Relaxed structures from a DFT study of Ta on Si's site at the Lomer edge dislocation in Si (Fd-3m)

They can include metastable forms and reference structures, such as a clean host or a free molecule. Learned potentials proposed many of the starting structures, and made any amorphous part.

The defect in the dipole's cell (Si559Ta, charge -1, net moment 2 μB), relaxed in r2SCAN:
560
Lattice="19.118 -19.3038 -1.9265 19.1181 19.3038 1.9234 0 0 15.3992" pbc="T T T"
Si 19.182 -17.244 -0.003
Si 21.203 -15.863 -0.003
Si 17.368 -15.839 -0.003
Si 15.889 -11.671 -0.003
Si 19.623 -11.733 -0.003
Si 23.465 -11.728 -0.004
Si 12.11 -11.563 -0.004
Si 25.447 -10.366 -0.003
Si 14.037 -10.296 -0.003
Si 17.781 -10.307 -0.003
Si 21.549 -10.339 -0.003
Si 8.275 -6.467 -0.002
Si 12.118 -6.468 -0.002
Si 15.836 -6.298 -0.002
Si 19.557 -6.161 -0.003
Si 23.41 -6.147 -0.003
Si 27.355 -6.037 -0.003
Si 31.278 -6.045 -0.003
Si 10.197 -5.234 -0.002
Si 6.492 -5.017 -0.002
Si 13.904 -5.017 -0.002
Si 17.593 -4.804 -0.003
Si 21.425 -4.765 -0.003
Si 25.308 -4.728 -0.003
Si 33.334 -4.739 -0.003
Si 29.327 -4.587 -0.003
Si 9.015 -1.235 -0.002
Si 11.402 -1.237 -0.001
Si 5.41 -0.76 -0.001
Si 15.019 -0.751 -0.002
Si 26.749 -0.758 -0.003
Si 1.534 -0.704 -0.001
Si 18.956 -0.65 -0.002
Si 35.895 -0.664 -0.004
Si 31.951 -0.561 -0.004
Si 23.175 -0.286 -0.003
Si 23.163 -1.891 1.846
Si 18.84 -18.589 1.923
Si 17.566 -14.481 1.921
Si 21.386 -14.491 1.921
Si 19.521 -13.102 1.921
Si 23.39 -13.132 1.921
Si 15.815 -12.986 1.922
Si 10.188 -9.014 1.921
Si 14.046 -9.008 1.921
Si 17.79 -8.966 1.921
Si 21.555 -8.944 1.919
Si 25.448 -8.93 1.921
Si 29.31 -8.93 1.922
Si 8.259 -7.744 1.923
Si 12.121 -7.746 1.922
Si 15.893 -7.617 1.921
Si 23.474 -7.557 1.918
Si 19.639 -7.539 1.917
Si 27.379 -7.485 1.922
Si 10.203 -3.987 1.923
Si 6.589 -3.715 1.923
Si 13.822 -3.712 1.923
Si 17.426 -3.437 1.915
Si 21.302 -3.338 1.884
Si 25.189 -3.34 1.933
Si 33.465 -3.342 1.923
Si 29.348 -3.156 1.948
Si 8.514 -2.472 1.921
Si 11.894 -2.473 1.924
Si 4.988 -2.095 1.924
Si 15.426 -2.091 1.921
Si 19.239 -2.021 1.91
Si 35.566 -2.018 1.922
Si 31.567 -1.906 1.929
Si 7.935 1.9 1.923
Si 12.452 1.897 1.922
Si 3.929 2.026 1.924
Si 16.444 2.028 1.92
Si 20.279 2.066 1.909
Si 34.493 2.102 1.92
Si 27.551 2.376 1.894
Si 30.964 2.485 1.93
Si 10.193 3.112 1.923
Si 6.037 3.346 1.923
Si 14.34 3.349 1.923
Si 18.271 3.454 1.923
Si 25.608 3.642 1.89
Si 32.894 3.729 1.923
Si 29.224 3.946 1.894
Si 8.253 7.485 1.923
Si 12.125 7.484 1.923
Si 16.026 7.575 1.925
Si 19.857 7.582 1.926
Si 23.602 7.624 1.922
Si 27.36 7.738 1.921
Si 10.192 8.927 1.923
Si 14.051 8.937 1.924
Si 17.938 8.972 1.924
Si 21.713 8.989 1.922
Si 25.444 9.012 1.922
Si 29.296 9.005 1.921
Si 23.681 13 1.922
Si 16.107 13.142 1.924
Si 19.974 13.114 1.923
Si 18.109 14.502 1.923
Si 21.927 14.493 1.923
Si 27.136 -1.971 1.958
Si 23.878 2.083 1.974
Si 22.02 3.546 1.969
Si 19.19 -17.244 3.847
Si 21.208 -15.862 3.847
Si 17.379 -15.838 3.847
Si 15.889 -11.672 3.847
Si 19.623 -11.732 3.845
Si 23.464 -11.728 3.846
Si 12.107 -11.572 3.838
Si 25.446 -10.366 3.846
Si 14.033 -10.301 3.842
Si 17.781 -10.306 3.845
Si 21.548 -10.338 3.844
Si 8.276 -6.469 3.848
Si 12.117 -6.472 3.849
Si 15.837 -6.299 3.845
Si 19.563 -6.152 3.829
Si 23.401 -6.157 3.844
Si 10.197 -5.235 3.847
Si 6.493 -5.018 3.848
Si 13.903 -5.02 3.847
Si 17.594 -4.801 3.84
Si 21.434 -4.749 3.813
Si 25.299 -4.746 3.847
Si 33.333 -4.738 3.849
Si 9.008 -1.239 3.848
Si 11.391 -1.24 3.848
Si 5.409 -0.76 3.849
Si 14.987 -0.759 3.846
Si 1.534 -0.704 3.849
Si 18.859 -0.695 3.843
Si 22.729 -0.655 3.834
Si 35.895 -0.663 3.846
Si 26.655 -0.57 3.837
Si 31.951 -0.545 3.847
Si 7.545 0.548 3.848
Si 12.851 0.548 3.847
Si 3.599 0.672 3.849
Si 16.795 0.675 3.844
Si 20.667 0.727 3.837
Si 34.083 0.768 3.847
Si 30.483 1.239 3.849
Si 10.189 4.574 3.848
Si 6.164 4.744 3.848
Si 14.21 4.745 3.848
Si 25.573 4.975 3.829
Si 33.003 5.028 3.847
Si 29.273 5.202 3.826
Si 8.228 6.037 3.848
Si 12.151 6.036 3.848
Si 23.665 6.305 3.842
Si 27.355 6.439 3.83
Si 31.198 6.449 3.833
Si 21.719 10.326 3.847
Si 25.452 10.298 3.846
Si 14.053 10.369 3.849
Si 16.029 11.742 3.849
Si 19.874 11.747 3.848
Si 23.609 11.687 3.847
Si 22.118 15.849 3.848
Si 18.291 15.873 3.848
Si 20.307 17.255 3.847
Si 31.283 -6.053 3.857
Si 27.354 -6.043 3.85
Si 29.332 -4.604 3.862
Si 24.529 0.785 3.867
Si 28.1 1.22 3.856
Si 18.093 4.819 3.85
Si 21.87 4.87 3.886
Si 16.098 6.174 3.85
Si 19.934 6.235 3.864
Si 17.945 10.359 3.85
Si 12.131 11.815 3.85
Si 18.842 -18.588 5.772
Si 17.571 -14.479 5.772
Si 21.388 -14.49 5.772
Si 19.524 -13.1 5.772
Si 23.39 -13.131 5.771
Si 15.819 -12.984 5.774
Si 10.181 -9.029 5.772
Si 14.041 -9.016 5.771
Si 17.792 -8.961 5.766
Si 21.55 -8.947 5.77
Si 25.445 -8.932 5.771
Si 29.309 -8.931 5.773
Si 12.115 -7.756 5.772
Si 8.261 -7.746 5.773
Si 15.888 -7.62 5.769
Si 23.467 -7.561 5.769
Si 19.641 -7.532 5.759
Si 27.375 -7.487 5.773
Si 10.197 -3.989 5.773
Si 6.585 -3.716 5.773
Si 13.812 -3.716 5.772
Si 17.4 -3.451 5.77
Si 21.225 -3.422 5.766
Si 25.158 -3.35 5.77
Si 33.456 -3.338 5.772
Si 29.309 -3.121 5.771
Si 8.508 -2.473 5.772
Si 11.887 -2.475 5.773
Si 4.986 -2.095 5.774
Si 15.41 -2.092 5.771
Si 19.207 -2.037 5.769
Si 23.064 -2.005 5.767
Si 35.562 -2.016 5.771
Si 27.05 -1.904 5.772
Si 31.557 -1.896 5.773
Si 7.937 1.899 5.773
Si 12.453 1.897 5.772
Si 3.932 2.026 5.773
Si 16.45 2.024 5.771
Si 20.299 2.054 5.77
Si 24.085 2.098 5.79
Si 34.51 2.103 5.771
Si 27.605 2.467 5.774
Si 30.987 2.478 5.771
Si 10.194 3.113 5.773
Si 6.04 3.346 5.773
Si 14.345 3.348 5.773
Si 18.286 3.446 5.772
Si 22.098 3.473 5.778
Si 25.683 3.712 5.779
Si 32.911 3.725 5.771
Si 29.291 3.984 5.77
Si 8.253 7.485 5.773
Si 12.125 7.483 5.774
Si 16.027 7.575 5.775
Si 19.855 7.59 5.785
Si 23.611 7.622 5.769
Si 27.36 7.728 5.759
Si 10.192 8.926 5.774
Si 14.051 8.937 5.775
Si 17.935 8.977 5.78
Si 21.718 8.987 5.77
Si 25.45 9.012 5.771
Si 29.294 8.998 5.762
Si 23.682 13 5.772
Si 16.106 13.145 5.774
Si 19.975 13.114 5.773
Si 18.11 14.502 5.773
Si 21.927 14.492 5.773
Si 19.19 -17.244 7.697
Si 21.208 -15.862 7.697
Si 17.38 -15.837 7.697
Si 15.894 -11.665 7.698
Si 19.622 -11.731 7.697
Si 23.463 -11.728 7.696
Si 12.109 -11.57 7.708
Si 25.444 -10.366 7.696
Si 14.035 -10.297 7.703
Si 17.787 -10.296 7.698
Si 21.546 -10.337 7.697
Si 8.274 -6.47 7.698
Si 12.113 -6.474 7.696
Si 15.828 -6.305 7.696
Si 19.539 -6.179 7.696
Si 23.394 -6.162 7.696
Si 27.346 -6.038 7.696
Si 31.27 -6.039 7.696
Si 10.195 -5.236 7.698
Si 6.491 -5.019 7.698
Si 13.898 -5.022 7.696
Si 17.583 -4.809 7.696
Si 21.404 -4.79 7.697
Si 25.288 -4.742 7.696
Si 33.328 -4.735 7.697
Si 29.311 -4.578 7.696
Si 9.006 -1.24 7.698
Si 11.389 -1.24 7.698
Si 5.409 -0.761 7.699
Si 14.982 -0.76 7.697
Si 1.535 -0.704 7.699
Si 18.85 -0.7 7.697
Si 22.718 -0.662 7.697
Si 35.896 -0.662 7.696
Si 26.653 -0.554 7.697
Si 31.952 -0.544 7.696
Si 7.545 0.548 7.698
Si 12.849 0.547 7.698
Si 3.6 0.672 7.698
Si 16.791 0.673 7.697
Si 20.662 0.716 7.697
Si 24.528 0.762 7.698
Si 34.087 0.769 7.696
Si 28.11 1.233 7.696
Si 30.492 1.243 7.697
Si 10.19 4.573 7.698
Si 6.165 4.744 7.698
Si 14.213 4.743 7.698
Si 18.101 4.814 7.697
Si 21.909 4.829 7.698
Si 25.596 5.03 7.697
Si 33.008 5.028 7.697
Si 29.298 5.233 7.697
Si 8.229 6.037 7.698
Si 12.153 6.035 7.698
Si 16.104 6.171 7.698
Si 19.959 6.209 7.698
Si 23.668 6.314 7.697
Si 27.381 6.472 7.697
Si 31.219 6.469 7.697
Si 21.725 10.322 7.697
Si 25.456 10.296 7.697
Si 14.054 10.366 7.702
Si 17.941 10.368 7.699
Si 16.025 11.747 7.699
Si 19.877 11.745 7.698
Si 23.612 11.685 7.697
Si 12.132 11.81 7.704
Si 22.115 15.85 7.697
Si 18.287 15.874 7.698
Si 20.305 17.256 7.697
Si 18.84 -18.589 9.622
Si 17.567 -14.48 9.623
Si 21.385 -14.49 9.622
Si 19.521 -13.1 9.622
Si 23.389 -13.131 9.621
Si 15.817 -12.982 9.621
Si 10.188 -9.013 9.626
Si 14.048 -9.006 9.625
Si 17.794 -8.96 9.629
Si 21.551 -8.946 9.623
Si 25.445 -8.932 9.621
Si 29.309 -8.931 9.619
Si 8.259 -7.744 9.624
Si 12.122 -7.745 9.625
Si 15.894 -7.613 9.626
Si 23.468 -7.561 9.623
Si 19.642 -7.531 9.634
Si 27.376 -7.487 9.619
Si 10.197 -3.989 9.623
Si 6.585 -3.716 9.623
Si 13.811 -3.717 9.622
Si 17.4 -3.451 9.623
Si 21.225 -3.422 9.627
Si 25.158 -3.35 9.622
Si 33.456 -3.338 9.622
Si 29.309 -3.121 9.621
Si 8.508 -2.473 9.623
Si 11.887 -2.474 9.623
Si 4.986 -2.095 9.623
Si 15.41 -2.092 9.622
Si 19.207 -2.038 9.625
Si 23.064 -2.006 9.627
Si 35.562 -2.017 9.62
Si 27.05 -1.904 9.622
Si 31.557 -1.896 9.62
Si 7.937 1.899 9.623
Si 12.453 1.897 9.623
Si 3.932 2.026 9.623
Si 16.451 2.024 9.623
Si 20.299 2.054 9.624
Si 24.085 2.098 9.606
Si 34.511 2.103 9.62
Si 27.605 2.467 9.619
Si 30.987 2.477 9.623
Si 10.194 3.113 9.623
Si 6.04 3.346 9.623
Si 14.345 3.348 9.623
Si 18.286 3.446 9.623
Si 22.098 3.473 9.618
Si 25.683 3.712 9.614
Si 32.91 3.724 9.622
Si 29.291 3.984 9.623
Si 8.252 7.484 9.623
Si 12.126 7.482 9.623
Si 16.03 7.572 9.622
Si 19.855 7.59 9.611
Si 23.611 7.623 9.625
Si 27.361 7.729 9.634
Si 10.191 8.924 9.623
Si 14.054 8.931 9.622
Si 17.936 8.976 9.617
Si 21.719 8.987 9.624
Si 25.451 9.012 9.623
Si 29.295 8.999 9.63
Si 23.68 13 9.621
Si 16.102 13.146 9.624
Si 19.973 13.114 9.622
Si 18.107 14.502 9.622
Si 21.926 14.493 9.622
Si 19.182 -17.244 11.547
Si 21.203 -15.862 11.546
Si 17.368 -15.839 11.547
Si 15.889 -11.671 11.548
Si 19.622 -11.732 11.548
Si 23.464 -11.728 11.547
Si 12.11 -11.563 11.55
Si 25.446 -10.365 11.547
Si 14.037 -10.295 11.549
Si 17.781 -10.305 11.549
Si 21.548 -10.337 11.548
Si 8.275 -6.467 11.549
Si 12.119 -6.467 11.549
Si 23.401 -6.156 11.548
Si 31.283 -6.053 11.536
Si 27.355 -6.043 11.542
Si 10.197 -5.234 11.549
Si 6.492 -5.017 11.549
Si 25.299 -4.746 11.546
Si 33.334 -4.74 11.544
Si 29.332 -4.604 11.53
Si 9.008 -1.239 11.548
Si 11.391 -1.24 11.548
Si 5.409 -0.76 11.548
Si 14.987 -0.759 11.548
Si 1.534 -0.704 11.548
Si 35.895 -0.663 11.546
Si 31.951 -0.545 11.545
Si 7.545 0.548 11.548
Si 12.851 0.548 11.549
Si 3.599 0.672 11.548
Si 24.529 0.785 11.528
Si 34.084 0.768 11.544
Si 28.1 1.22 11.536
Si 30.483 1.238 11.544
Si 10.189 4.573 11.549
Si 6.163 4.744 11.548
Si 14.21 4.744 11.548
Si 18.093 4.818 11.546
Si 21.871 4.869 11.509
Si 33.005 5.03 11.545
Si 8.227 6.037 11.548
Si 12.151 6.035 11.548
Si 16.099 6.172 11.547
Si 19.934 6.235 11.532
Si 21.719 10.326 11.547
Si 25.452 10.298 11.547
Si 14.055 10.366 11.544
Si 17.945 10.359 11.546
Si 16.029 11.741 11.546
Si 19.873 11.747 11.547
Si 23.61 11.687 11.547
Si 12.133 11.81 11.541
Si 22.116 15.849 11.547
Si 18.287 15.873 11.547
Si 20.305 17.255 11.547
Si 15.838 -6.296 11.552
Si 19.564 -6.151 11.564
Si 13.905 -5.016 11.55
Si 17.595 -4.799 11.555
Si 21.434 -4.748 11.58
Si 18.859 -0.695 11.552
Si 22.729 -0.655 11.559
Si 26.655 -0.57 11.557
Si 16.794 0.675 11.55
Si 20.667 0.727 11.557
Si 25.573 4.976 11.564
Si 29.274 5.203 11.566
Si 23.665 6.305 11.551
Si 27.355 6.44 11.563
Si 31.199 6.451 11.558
Si 29.348 -3.156 13.445
Si 27.136 -1.971 13.436
Si 23.879 2.082 13.422
Si 22.02 3.545 13.427
Si 18.84 -18.59 13.472
Si 17.565 -14.482 13.472
Si 21.385 -14.491 13.471
Si 19.52 -13.102 13.472
Si 23.389 -13.132 13.471
Si 15.814 -12.987 13.472
Si 10.186 -9.014 13.473
Si 14.046 -9.007 13.473
Si 17.79 -8.965 13.474
Si 21.555 -8.944 13.473
Si 25.448 -8.93 13.472
Si 29.31 -8.93 13.471
Si 8.258 -7.744 13.473
Si 12.12 -7.747 13.473
Si 15.893 -7.616 13.474
Si 23.474 -7.557 13.474
Si 19.639 -7.539 13.476
Si 27.379 -7.485 13.471
Si 10.203 -3.986 13.473
Si 6.589 -3.714 13.474
Si 13.823 -3.71 13.474
Si 17.426 -3.436 13.479
Si 21.302 -3.338 13.509
Si 25.189 -3.34 13.46
Si 33.465 -3.343 13.47
Si 8.514 -2.471 13.474
Si 11.894 -2.473 13.473
Si 4.988 -2.094 13.473
Si 15.427 -2.089 13.474
Si 19.24 -2.021 13.485
Si 35.566 -2.019 13.47
Si 23.163 -1.89 13.548
Si 31.568 -1.906 13.464
Si 7.935 1.9 13.473
Si 12.452 1.896 13.474
Si 3.929 2.026 13.473
Si 16.444 2.027 13.475
Si 20.279 2.066 13.485
Si 34.493 2.102 13.471
Si 27.551 2.376 13.498
Si 30.965 2.486 13.463
Si 10.192 3.112 13.474
Si 6.037 3.346 13.473
Si 14.34 3.349 13.474
Si 18.271 3.453 13.473
Si 25.608 3.642 13.503
Si 32.895 3.73 13.469
Si 29.225 3.947 13.498
Si 8.252 7.485 13.473
Si 12.125 7.484 13.472
Si 16.026 7.575 13.471
Si 19.857 7.582 13.47
Si 23.602 7.624 13.472
Si 27.36 7.739 13.473
Si 10.191 8.927 13.472
Si 14.05 8.937 13.471
Si 17.938 8.972 13.472
Si 21.713 8.989 13.472
Si 25.444 9.012 13.472
Si 29.296 9.005 13.472
Si 23.681 13.001 13.472
Si 16.107 13.142 13.471
Si 19.974 13.114 13.472
Si 18.109 14.502 13.472
Si 21.926 14.493 13.472
Si 7.547 0.548 15.398
Si 12.867 0.549 15.398
Si 3.599 0.672 15.398
Si 16.838 0.682 15.398
Si 20.814 0.752 15.397
Si 34.08 0.764 15.395
Si 28.144 1.077 15.396
Si 30.531 1.256 15.396
Ta 25.226 1.383 15.398
Si 10.188 4.574 15.398
Si 6.163 4.744 15.397
Si 14.208 4.746 15.398
Si 18.088 4.821 15.397
Si 21.881 4.842 15.397
Si 25.573 5.004 15.396
Si 33.001 5.027 15.396
Si 29.279 5.226 15.396
Si 8.227 6.037 15.398
Si 12.15 6.037 15.398
Si 16.096 6.177 15.398
Si 19.943 6.221 15.397
Si 23.652 6.309 15.396
Si 27.36 6.46 15.396
Si 31.207 6.46 15.396
Si 21.719 10.326 15.397
Si 25.451 10.298 15.397
Si 14.053 10.368 15.397
Si 17.944 10.359 15.398
Si 16.029 11.742 15.397
Si 19.873 11.747 15.397
Si 23.608 11.687 15.397
Si 12.131 11.814 15.396
Si 22.118 15.849 15.397
Si 18.291 15.873 15.397
Si 20.307 17.255 15.397
